DFT results

Q: What does DFT (r2SCAN) give for Ag3(SO4)F (P-43m) (remark: signs depend on the cell's orientation)?
A: The second-order nonlinear coefficient d14 is 0.46 pm/V.